DFT results

ωB97X-D3(BJ) run on gas-phase protolytic ligand exchange between MoI4 and (CH3)2NNH2 forming Mo(CH3N(CH3)NH)I3 and HI finished: transition-state entropy relative to the separated reactants at 298 K and 1 bar for the triplet pathway = -186.9 J/(mol K), zero-point energy contribution to the activation enthalpy relative to the separated reactants on the triplet pathway = 2.3 kJ/mol
DFT-PBEsol run on C diffusion along the coincidence interface of Rh(111) with N-terminated wurtzite AlN(000-1), matched at 4:3 surface cells, rotated by 30°, AlN strained by -0.1% and -0.1% (remark: the same calculation in r2SCAN missed its lab check; an idealized interface) finished: ΔE_seg (reference: most stable solute site in bulk Rh, negative = segregation favored) = -0.28 eV
rev-vdW-DF2 run on Ir(CH2CHCH2)2* → Ir(CH2CHCH2)(CH2CHCH)* + H* on Ir(100) (remark: this method puts whole depositions too far uphill) finished: ΔEr (each adsorbed species calculated separately) = -0.43 eV
HSE06 ΔSCF on HSE06+D3(BJ) geometries run on amorphous HfO2 film on a monolayer of WSe2, Hf atom (bonded to 1 H at 1.87 Å and 6 O at 2.03 to 2.51 Å; bonded to the added H; 2.7 Å into the amorphous HfO2 from the interface) at interstitial H (charge -1; 1.2 Å into the amorphous HfO2 from the interface) in a stack (remark: atoms' shifts narrowly missed their lab check; one small model of the interface; the frozen core made Hf's shifts 21% too large in test molecules) finished: Hf 4f core-electron binding energy shift (ΔCEBE), zeroed at the interior average of the amorphous HfO2 film without the defect = -0.93 eV
harmonic transition-state theory on RPBE//rev-vdW-DF2 run on *HCOOH → *COOH + *H on CO*-precovered Mo(321), 9.0 CO* nm⁻², 1.11 nm² cell (remark: the layer has a lower arrangement that the search missed; the layer rearranges into a higher form than its reference, and a lower one may exist; the search may have missed a lower arrangement of the layer; any barrier to entering the layer is left out) finished: log10 of the reactive sticking coefficient at 300 °C, neglecting site blocking by the layer = -7.3
HSE06 on r2SCAN geometries run on BP (F-43m) with a substitutional beryllium concentration of 1.3×10²¹ cm⁻³ (3.12% of the boron sublattice), periodic array of neutral dopants, at the undoped r2SCAN lattice, no spin-orbit coupling (remark: not checked against measurements) finished: rigid-band Fermi energy measured downward from the valence band edge of the dopant-free host at matched hole density = 0.357 eV, N(EF) of the undoped host with rigid bands at the same hole concentration = 5.8e+21 per eV per cm³
DFT-PBEsol run on α-cristobalite SiO2(101) with a single-silanol density of 4.9 nm⁻², band of the O-H stretch of weakly hydrogen-bonded OH bonded to Si (the highest in wavenumber of 3 such; one mode per cell) at the reacting site after the step Hf-O-H* + TiCl4 → Hf-O-TiCl3* + HCl (earlier: HfCl4 binds at O-H and loses Cl as HCl, then H2O replaces the grafted group's Cl with OH, releasing HCl (three times)), 1.6 nm² cell (remark: not checked against measurements; the product may have lower forms; rough, from few k-points) finished: sum of the two in-plane components of the infrared intensity per cell = 270 km/mol
DFT-HSE06 run on zinc blende gallium monophosphide, Si atom occupying a Ga lattice site complexed with a Te atom occupying a P lattice site, charge +1, spin 1/2, about C3v symmetry, nucleus: Ga with 4 P at 2.35 to 2.37 Å, 3.35 Å from the atom with the most spin, mean of 3 alike (remark: this charge is never the stable one) finished: site spin magnetisation (Voronoi-cell integration) = 0.024 electrons, s contribution to the site's PAW-sphere spin magnetisation = 0.004 electrons, p-orbital spin population in the atom's PAW sphere = -0.001 electrons, atomic d spin population ρd (PAW sphere) = 0.007 electrons
r2SCAN ΔSCF run on rutile titanium(IV) oxide (P42/mnm), Cr atom occupying a Ti lattice site, charge +2, atom: O with 1 Cr at 1.69 Å and 2 Ti at 2.16 to 2.22 Å, 1.7 Å from the defect (remark: such values missed their lab check; less sure, as charge may have moved towards the hole) finished: O 1s core-level shift relative to the perfect crystal = 0.73 eV, screening contribution to the O 1s binding-energy shift with respect to the pristine crystal = -0.70 eV
rev-vdW-DF2//r2SCAN+rVV10 run on I/Ge(100), coverage 6.3 I nm⁻², adsorbed on the clean p(2×2) buckled-dimer reconstruction, reaction HI(g) → I(surface) + 1/2 H2(g), 1.28 nm² cell (remark: r2SCAN+rVV10 missed its lab check on metals) finished: avg. reaction energy, zero to current coverage = -1.36 eV
PBEsol (partly with r2SCAN force constants) + T-matrix and Boltzmann transport run on ZnInGaO4 (R3m), Sr on In's site, ordered model, charge -1, no free-carrier scattering, 1e20 defects/cm³, averaged over directions (remark: the same calculation in r2SCAN missed its lab check on dopants that give free carriers; the defect's scattering is probably a little low; the real, disordered material conducts heat much less well; probably a little high, from the phonon mesh) finished: relative decrease in lattice thermal conductivity κL at room temperature = 6.4 %, defect-induced thermal resistivity at room temperature = 3.0 m K/kW
LAK on r2SCAN geometries run on amorphous Ga-Zn-O with Ga:Zn = 1:1, Zn atom (bonded to 4 O; 2.11 Å from the defect) at an O vacancy (charge +2; the missing O was bonded to 2 Ga and 1 Zn; nearest metals Ga at 2.0 Å, Ga at 2.1 Å, Zn at 2.1 Å, Ga at 2.2 Å and Ga at 3.2 Å) (remark: such values missed their lab check; a learned potential made the glass; includes a lasting rearrangement of the glass) finished: ⁶⁷Zn quadrupolar coupling constant C_Q = -27.5 MHz